When ion-pair production in the gas phase (e + AlCl(OH)2 → AlCl(OH)⁺ + OH⁻ + e) is calculated with ωB97M-V//ωB97X-D3(BJ) (remark: not checked against measurements), the thermochemical threshold energy at 0 K is 11.25 eV.
When the gas-phase dissociative electron attachment e⁻ + n-C5H12 → nPr + C2H5⁻ (parent molecule: pentane) is calculated with ωB97M-V//ωB97X-D3(BJ) (remark: not checked against measurements), the thermochemical threshold energy at 0 K is 3.95 eV.
When the gas-phase dissociative electron attachment e⁻ + Sb(NMe2)2 → Sb(NMe2) + NMe2⁻ is calculated with PBE0-D3(BJ)//ωB97X-D3(BJ) (remark: not checked against measurements; a ground state's spin is unsure), the thermochemical threshold energy at 0 K is 1.60 eV.
When the gas-phase dissociative ionization e⁻ + Si(NH2)(NMe2)2 → Si(NH2)(NMe2)⁺ + NMe2 + 2 e⁻ is calculated with ωB97M-V//ωB97X-D3(BJ) (remark: not checked against measurements), the thermochemical threshold energy at 0 K is 9.68 eV.
When gas-phase negative ion formation via e⁻ + IrCl(OH) → Ir(OH)⁻ + Cl is calculated with CCSD(T)//ωB97X-D3(BJ) (remark: not checked against measurements; a ground state's spin is unsure), the thermochemical threshold energy at 0 K is 2.59 eV.
We ran B2GP-PLYP-D3(BJ)//ωB97X-D3(BJ) on the fragmentation of gaseous SeH(SH) into SeH and SH⁻ upon electron capture (remark: not checked against measurements) and found that its thermochemical threshold energy at 0 K is 0.09 eV.
When the gas-phase dissociative electron attachment e⁻ + FeCl(CO)3 → Fe(CO)3 + Cl⁻ is calculated with ωB97M-V//ωB97X-D3(BJ) (remark: not checked against measurements; a ground state's spin is unsure), the thermochemical threshold energy at 0 K is 0.07 eV.
We ran CCSD(T)//ωB97X-D3(BJ) on the gas-phase dissociative ionization e⁻ + GaMeCl → GaCl⁺ + CH3 + 2 e⁻ (remark: not checked against measurements) and found that its thermochemical threshold energy at 0 K is 10.74 eV.
When the gas-phase ion-pair formation e⁻ + c-C3F6 → C3F5⁺ (SMILES F[C]1C(F)(F)C1(F)F) (rearranged) + F⁻ + e⁻ (parent molecule: hexafluorocyclopropane) is calculated with B2GP-PLYP-D3(BJ)//ωB97X-D3(BJ) (remark: not checked against measurements), the thermochemical threshold energy at 0 K is 8.04 eV.
When the gas-phase dissociative ionization e⁻ + Rh(SiH3)(CO)3 → Rh(CO)3 + SiH3⁺ + 2 e⁻ is calculated with B2GP-PLYP-D3(BJ)//ωB97X-D3(BJ) (remark: not checked against measurements), the thermochemical threshold energy at 0 K is 10.97 eV.
When the gas-phase ion-pair formation e⁻ + Rh(chd) → Rh⁻ + chd⁺ + e⁻ (chd: 1,3-cyclohexadiene) is calculated with B2GP-PLYP-D3(BJ)//ωB97X-D3(BJ) (remark: not checked against measurements; an atom's spin-orbit lowering may be too small), the thermochemical threshold energy at 0 K is 9.19 eV.
We ran r²SCAN-D4//ωB97X-D3(BJ) on the gas-phase dissociative electron attachment e⁻ + SnHMe2 → SnHMe⁻ + CH3 (remark: not checked against measurements) and found that its thermochemical threshold energy at 0 K is 0.57 eV.
We ran r²SCAN-D4//ωB97X-D3(BJ) on gas-phase negative ion formation via e⁻ + SiHCl2I → SiHClI⁻ + Cl (remark: not checked against measurements) and found that its thermochemical threshold energy at 0 K is 2.08 eV.
When the gas-phase DEA reaction PdF4 + e⁻ → PdF3 + F⁻ is calculated with PBE0-D3(BJ)//ωB97X-D3(BJ) (remark: not checked against measurements), the thermochemical threshold energy at 0 K is -1.59 eV.
When the gas-phase dissociative electron attachment e⁻ + RhF(CO)3 → RhF(CO)2⁻ + CO is calculated with CCSD(T)//ωB97X-D3(BJ) (remark: not checked against measurements), the thermochemical threshold energy at 0 K is -0.79 eV.
We ran CCSD(T)//ωB97X-D3(BJ) on the gas-phase ion-pair formation e⁻ + GaMe(tBu) → GaMe⁺ + tBu⁻ + e⁻ (remark: not checked against measurements) and found that its thermochemical threshold energy at 0 K is 8.90 eV.